DFT results

Calculations on Mg2Pt3In2 (R-3m, #166) with DFT-r2SCAN yield a (ρλ)_max (worst transport axis) of 58.2 ×10⁻¹⁶ Ω m².
With DFT-r2SCAN, we obtain for Mg2Pd5Si3 (Cmc21, #36) a (ρλ)_max (worst transport axis) of 36.8 ×10⁻¹⁶ Ω m².
Calculations on La2Ni3AlSn4 (P-4m2, #115) with DFT-r2SCAN yield a (ρλ)_max (worst transport axis) of 40.6 ×10⁻¹⁶ Ω m².
Calculations on LaY2Ni2B2N3 (I4/mmm, #139) with DFT-r2SCAN yield a (ρλ)_max (worst transport axis) of 38.1 ×10⁻¹⁶ Ω m².
Calculations on Sr3ZnAl4 (Pmmn, #59) with DFT-r2SCAN yield a (ρλ)_max (worst transport axis) of 119 ×10⁻¹⁶ Ω m².
With DFT-r2SCAN, we obtain for Zr8Fe3Cu (C222, #21) a (ρλ)_max (worst transport axis) of 23.4 ×10⁻¹⁶ Ω m² and a spin polarisation of the current of 29 %.
With DFT-r2SCAN, we obtain for Tb4Fe3B6 (C2/m, #12) a (ρλ)_max (worst transport axis) of 68.4 ×10⁻¹⁶ Ω m².
With DFT-r2SCAN, we obtain for TiCo2Ga5 (I4/mmm, #139) a (ρλ)_max (worst transport axis) of 29.5 ×10⁻¹⁶ Ω m² and a spin polarisation of the current of -8 %.
Calculations on Sc2HfPt3 (Immm) with DFT-r2SCAN yield a (ρλ)_max (worst transport axis) of 37.9 ×10⁻¹⁶ Ω m².
With DFT-r2SCAN, we obtain for Mn2WSi (P4/mmm, #123) a (ρλ)_max (worst transport axis) of 25.9 ×10⁻¹⁶ Ω m².
Calculations on La2GeSe (P4/mmm, #123) with r2SCAN+rVV10 yield a (ρλ)_max (worst transport axis) of 49.9 ×10⁻¹⁶ Ω m².
Calculations on CrMn2Co3 (Cmmm, #65) with DFT-r2SCAN yield a (ρλ)_max (worst transport axis) of 25.8 ×10⁻¹⁶ Ω m² and a spin polarisation of the current of 43 %.
Calculations on CaNbIr (P4/nmm) with DFT-r2SCAN yield a (ρλ)_max (worst transport axis) of 63.2 ×10⁻¹⁶ Ω m².
Calculations on Ca6Cu2Ga (Immm, #71) with DFT-r2SCAN yield a (ρλ)_max (worst transport axis) of 47.0 ×10⁻¹⁶ Ω m².
Calculations on MgZrIn6 (P4/mmm, #123) with DFT-r2SCAN yield a (ρλ)_max (worst transport axis) of 15.5 ×10⁻¹⁶ Ω m².
Calculations on SmCr2B6 (Immm, #71) with DFT-r2SCAN yield a (ρλ)_max (worst transport axis) of 22.3 ×10⁻¹⁶ Ω m².
With DFT-r2SCAN, we obtain for Ti2Ta5 (I4/mmm, #139) a (ρλ)_max (worst transport axis) of 18.5 ×10⁻¹⁶ Ω m².
Calculations on La3In3Al (C2/m) with DFT-r2SCAN yield a (ρλ)_max (worst transport axis) of 62.0 ×10⁻¹⁶ Ω m² and a spin polarisation of the current of 23 %.
Calculations on Sr2PdSn3 (Cm, #8) with DFT-r2SCAN yield a (ρλ)_max (worst transport axis) of 60.7 ×10⁻¹⁶ Ω m².
With DFT-r2SCAN, we obtain for BaAg2InGa (Imm2, #44) a (ρλ)_max (worst transport axis) of 22.4 ×10⁻¹⁶ Ω m².
With DFT-r2SCAN, we obtain for Pd5CuAu4 (P4/mmm, #123) a (ρλ)_max (worst transport axis) of 14.7 ×10⁻¹⁶ Ω m².
With DFT-r2SCAN, we obtain for Sr2CaYS4 (P2/m, #10) a (ρλ)_max (worst transport axis) of 33.2 ×10⁻¹⁶ Ω m².
With DFT-r2SCAN, we obtain for Ti6C5O (C2/m, #12) a (ρλ)_max (worst transport axis) of 14.5 ×10⁻¹⁶ Ω m².
With DFT-r2SCAN, we obtain for Nb2Rh3In2 (R-3m) a (ρλ)_max (worst transport axis) of 37.8 ×10⁻¹⁶ Ω m² and a spin polarisation of the current of 21 %.